Computed values

Sr3SiO (Pnma), holes | r2SCAN with spin–orbit coupling (remark: The undoped crystal's own electrons and holes change the coefficient by 10 μV/K or more up to 10¹⁸ per cm³ at 600 K and up to 10¹⁹ at 900 K, and the second set's often at heavier doping and lower temperature too. Those values hang on the gap, and on giving electrons and holes the same relaxation time. r2SCAN usually makes a gap too narrow. HSE06 gives these bands a gap of 0.71 eV) | S at carrier concentration 1e+21 cm⁻³ and T = 600 K 53 μV K⁻¹
TlHgAsS₃ (Cmce, #64), CB electrons | r2SCAN with spin–orbit coupling | S at carrier concentration 1e+21 cm⁻³ and T = 600 K -89 μV K⁻¹
Lu₂O₂(O₂) (C2/m, #12), holes | HSE06 with spin–orbit coupling | S at carrier concentration 1e+18 cm⁻³ and T = 600 K 749 μV K⁻¹ | S at carrier concentration 1e+19 cm⁻³ and T = 600 K 551 μV K⁻¹ | S at carrier concentration 1e+20 cm⁻³ and T = 600 K 355 μV K⁻¹ | S at carrier concentration 1e+21 cm⁻³ and T = 600 K 181 μV K⁻¹
antifluorite potassium chloroplatinate, holes | HSE06 with spin–orbit coupling | S at carrier concentration 1e+18 cm⁻³ and T = 600 K 787 μV K⁻¹ | S at carrier concentration 1e+19 cm⁻³ and T = 600 K 588 μV K⁻¹ | S at carrier concentration 1e+20 cm⁻³ and T = 600 K 390 μV K⁻¹ | S at carrier concentration 1e+21 cm⁻³ and T = 600 K 190 μV K⁻¹
KH3F4 (R-3c), holes | HSE06 with spin–orbit coupling (remark: The holes are so heavy that they may hop rather than move in bands, which the calculation assumes) | S at carrier concentration 1e+18 cm⁻³ and T = 600 K 946 μV K⁻¹ | S at carrier concentration 1e+19 cm⁻³ and T = 600 K 747 μV K⁻¹ | S at carrier concentration 1e+20 cm⁻³ and T = 600 K 549 μV K⁻¹ | S at carrier concentration 1e+21 cm⁻³ and T = 600 K 351 μV K⁻¹
Sr₈Cu₃In₄N₅ (Immm, #71), CB electrons | r2SCAN with spin–orbit coupling (remark: The undoped crystal's own electrons and holes change the coefficient by 10 μV/K or more up to 10²¹ per cm³ at 300 K, up to 10²¹ at 600 K and up to 10²¹ at 900 K, and the second set's often at heavier doping and lower temperature too. Those values, of which some even have their sign reversed, hang on the overlap, and on giving electrons and holes the same relaxation time. r2SCAN can close a real gap) | S at carrier concentration 1e+18 cm⁻³ and T = 600 K -4 μV K⁻¹ | S at carrier concentration 1e+19 cm⁻³ and T = 600 K -4 μV K⁻¹ | S at carrier concentration 1e+20 cm⁻³ and T = 600 K -5 μV K⁻¹
Ca₃Al₂Si₂ (Immm, #71), CB electrons | r2SCAN with spin–orbit coupling (remark: The undoped crystal's own electrons and holes change the coefficient by 10 μV/K or more up to 10²¹ per cm³ at 300 K, up to 10²¹ at 600 K and up to 10²¹ at 900 K, and the second set's often at heavier doping and lower temperature too. Those values, of which some even have their sign reversed, hang on the overlap, and on giving electrons and holes the same relaxation time. r2SCAN can close a real gap. HSE06 gives these bands no gap) | S at carrier concentration 1e+20 cm⁻³ and T = 600 K -1 μV K⁻¹
HfZr2Se6 (P-3m1), holes | HSE06 with spin–orbit coupling | S at carrier concentration 1e+21 cm⁻³ and T = 600 K 57 μV K⁻¹